With BLYP, we obtain for the (1 0 0) surface plane of LaNi2SbN in Cmcm, orthorhombic (3.8 Å film) a surface energy γ of 0.76 J/m².
Calculations on the (0 0 1) surface plane of TaW6 in I4/mmm, tetragonal (11.1 Å film) with PET-OMAD-S (machine-learned potential) yield a surface energy γ of 4.41 J/m².
With PBEsol, we obtain for the (11-20) surface plane of Ge4C in R-3m, rhombohedral (5.6 Å film) a surface energy γ of 0.61 J/m².
With PBEsol, we obtain for the (1 1 0) surface plane of C54-TiSi2 (6.2 Å film) a surface energy γ of 2.40 J/m².
With SevenNet-0 (machine-learned potential), we obtain for the (11-20) surface plane of SrLaPd2As2 in P-3m1, trigonal (4.3 Å film) a surface energy γ of 0.88 J/m².
Calculations on the (11-20) surface plane of KTlAu2Te2 in P-3m1, trigonal (4.7 Å film) with r2SCAN yield a surface energy γ of 0.18 J/m².
Calculations on the (1 1 0) surface plane of V4CrCo in P4/mmm, tetragonal (4.1 Å film) with HSE06 (remark: doubtful: it includes the strain energy of another functional's geometry) yield a surface energy γ of 2.96 J/m².
Calculations on the (1 0 1) surface plane of Zr4AuAs in P4/mcc, tetragonal (8.4 Å film) with HSE06 (remark: doubtful: it includes the strain energy of another functional's geometry) yield a surface energy γ of 1.65 J/m².
Calculations on the (100) surface of BaAl2Te4 in P4/nbm (8.4 Å film) with r²SCAN+D3(BJ) (remark: doubtful: it includes the strain energy of another functional's geometry) yield a surface energy γ of 0.31 J/m².
Calculations on the (1 0 0) surface plane of BaCoO3 in Cmcm, orthorhombic (11.4 Å film) with vdW-DF-C09 (remark: doubtful: it includes the strain energy of another functional's geometry) yield a surface energy γ of 0.84 J/m².
Calculations on the (0 1 0) surface plane of ordered Ta0.5Nb0.5Au in Cmm2, orthorhombic (6.3 Å film) with PET-OMat-S (machine-learned potential) yield a surface energy γ of 1.65 J/m².
Calculations on the (11-20) surface plane of HfZrCN in P3m1, trigonal (4.8 Å film) with PET-OMat-S (machine-learned potential) yield a surface energy γ of 2.46 J/m².